Calculated properties

BiPt4Te3 [Imm2] was studied in r2SCAN, where its net magnetic moment μ equals 0.00 μB/atom.

Within G0W0 from r2SCAN, La2InS4Cl [Pbam, no. 55] (start: r²SCAN) is found to have a min. Eg^dir (G0W0, r2SCAN start) of 2.63 eV and a direct QP gap minus fundamental QP gap (G_0W_0 from r2SCAN) of 0.13 eV.

LaYW2C3 [Cm, no. 8] was studied in r2SCAN, where its net magnetic moment μ equals 0.00 μB/atom.

Within r2SCAN+U, Ba2CoTi2O7 [C2/c, no. 15] is found to have a volume of 14.7 Å³ per atom.

Within r2SCAN+rVV10, CsNb3S6 [P-62m, no. 189] is found to have a shear modulus G of 21 GPa and a Young's modulus E of 55 GPa.

triclinic dimagnesium diborate was studied in PET-MAD corrected by r2SCAN, where its mean linear thermal expansion coefficient from 300 to 1200 K by molecular dynamics with a DFT-corrected potential equals 13.2 ×10⁻⁶ K⁻¹, its magnitude of the average coefficient of linear thermal expansion between 300 and 1200 K equals 13.2 ×10⁻⁶ K⁻¹ and its α_max − α_min among the a, b and c axes (300 K to 1200 K, MD, DFT-corrected potential) equals 17.4 ×10⁻⁶ K⁻¹.

KAuTe [P63/mmc, no. 194] was studied in PBE, where its density ρ equals 6.13 g cm⁻³, its energy relative to competing phases equals -59 meV per atom, its cohesive energy per atom equals 2.79 eV/atom and its density of states at the Fermi level equals 0.03 per eV per atom.

Within PBE, UIrS3 [Pnma, no. 62] is found to have a density ρ of 9.55 g cm⁻³, an energy relative to competing phases of 91 meV per atom, a cohesive energy per atom of 5.45 eV/atom and a density of states at the Fermi level of 1.29 per eV per atom.